DFT results

sodium lithium magnesium silicide (NaLiMgSi) in F-43m; HSE06; theoretical E_g^dir 1.83 eV; bandgap calculated with spin–orbit coupling (SOC) 0.40 eV
potassium silver oxide (K7Ag3O8) in P1; r2SCAN; number of electrons in occupied 3p states per K atom 6.0; centre of gravity of the occupied K 3p states with respect to the top of the valence band -12.59 eV; number of electrons in occupied 4d states per Ag atom 9.1; centre of gravity of the occupied Ag 4d states with respect to the top of the valence band -4.35 eV; number of electrons in occupied 2p states per O atom 5.1; centre of gravity of the occupied O 2p states with respect to the top of the valence band -1.55 eV
thallium silver titanium telluride (TlAg3TiTe4) in P-43m; r2SCAN+rVV10; ΔE(VB1–VB2) 0.00 eV
cesium sodium osmium oxide (Cs3NaOs2O8) in P-3m1; r2SCAN; atomic volume 20 A^3/atom
Sc3Ag2Zn intermetallic in P4/mmm; r2SCAN; unscreened Drude plasma frequency ħω_p 4.54 eV; lowest bulk plasmon energy 11.85 eV; plasmonic figure of merit −ε′/ε″ at 633 nm 0.24; solar absorptivity of the opaque material 44 %; luminous transmittance of a 10 nm thick film 44 %; energy width ΔE of the hyperbolic window 0.00 eV
copper oxide (Cu3O4) in P21/c; r2SCAN; net magnetization 0.13 T; DOS spin polarization at E_F 52 %
Mg2IrAu intermetallic in I4/mmm; r2SCAN; absorption cross section per unit volume of a small sphere in water from 400 to 700 nm 19 μm²/μm³; absorption cross section per unit volume of a small sphere in water from 700 to 1350 nm 4.8 μm²/μm³
lanthanum aluminum germanide (LaAl3Ge3) in R-3; r2SCAN; mean Bader atomic volume of lanthanum 23.2 Å3; mean Bader atomic volume of aluminum 9.6 Å3; mean Bader atomic volume of germanium 37.5 Å3
chromium zirconium oxide (CrZrO4) in P2/c; r2SCAN+U; mean Bader atomic volume of chromium 7.0 Å3; mean Bader atomic volume of zirconium 9.7 Å3; mean Bader atomic volume of oxygen 11.2 Å3
scandium iron germanide (Sc3Fe2Ge4) in P-1; r2SCAN; C11 177 GPa; C12 92.2 GPa; C13 49.8 GPa; C22 137 GPa; C23 43.1 GPa; C33 220 GPa
NaCHN4·H2O in Pmma; r2SCAN+rVV10; in-plane electron effective mass 2.8 mₑ; electron DOS mass m_de 2.8 mₑ; 300 K effective density of conduction-band states N_C 1.2e+20 cm⁻³; energy separation between the two lowest conduction bands 0.81 eV; effective hole mass 1.8 mₑ; in-plane m_h* 2.0 mₑ
manganese phosphide (Mn12P5) in I4/m; r2SCAN; net magnetization 0.26 T; DOS spin polarization at E_F -20 %
Ta2FeNiSn2 intermetallic in I-42d; r2SCAN; electric field gradient V_zz at Ta -7.47 ×10²¹ V/m²; electric field gradient asymmetry η at the tantalum nucleus 0.82; absolute value of the nuclear quadrupole coupling constant of tantalum 572 MHz; max. NQR freq. (Ta) 114 MHz; electric field gradient V_zz at Fe 0.79 ×10²¹ V/m²; electric field gradient asymmetry η at the iron nucleus 0.00
PdPtAu in C2/m; r2SCAN; D(E_F) 0.91 per eV per atom
Rb6AuI2Br3 in C2/m; r2SCAN+rVV10; number of electrons in occupied 4p states per Rb atom 6.0; centre of gravity of the occupied Rb 4p states with respect to the top of the valence band -9.79 eV; number of electrons in occupied 5d states per Au atom 10; centre of gravity of the occupied Au 5d states with respect to the top of the valence band -0.93 eV; number of electrons in occupied 5p states per I atom 5.7; centre of gravity of the occupied I 5p states with respect to the top of the valence band -0.88 eV
SrSb6S8I4 in P-1; r2SCAN+rVV10; ΔE_hull 4 meV per atom; cohesive energy per atom 3.18 eV/atom; mass density 4.55 g/cc; ΔE_f with SOC -0.581 eV/atom
lanthanum palladium antimonide (La2Pd8Sb) in Amm2; r2SCAN; La-5d N(E_F) per eV per La atom 0.30; La-4f N(E_F) per eV per La atom 0.043; Pd-4d N(E_F) per eV per Pd atom 0.25; Sb-5s N(E_F) per eV per Sb atom 0.034; Sb-5p N(E_F) per eV per Sb atom 0.49
bismuth antimonide (Bi3Sb2) in Cm; r2SCAN+rVV10; Bi-6s N(E_F) per eV per Bi atom 0.005; Bi-6p N(E_F) per eV per Bi atom 0.019; Sb-5s N(E_F) per eV per Sb atom 0.003; Sb-5p N(E_F) per eV per Sb atom 0.036
dysprosium scandium antimonide (DyScSb) in P4/nmm; r2SCAN+rVV10; C11 126 GPa; C12 61.1 GPa; C13 39.0 GPa; C33 164 GPa; C44 42.9 GPa; C66 71.3 GPa
Ba2In2Bi2As in C2/m; r2SCAN+rVV10; ρλ along the worst axis 349 ×10⁻¹⁶ Ω m²
V4AlC2Sb in P-6m2; r2SCAN; average V Bader charge 1.15 e; average Al Bader charge -0.31 e; average C Bader charge -1.82 e; average Sb Bader charge -0.67 e
NbO (niobium monoxide) in Pm-3m; r2SCAN; interband imaginary permittivity ε″ at 3 eV 11; interband imaginary permittivity ε″ at 5 eV 7.1
Mo2OCl8 in C2/m; r2SCAN+U+rVV10; width of the fully spin-polarized energy window below the VBM 0.96 eV; spin splitting between the conduction band edges 0.88 eV
BaCa19 in P4/mmm; r2SCAN; average Ba Bader charge 0.59 e; average Ca Bader charge -0.03 e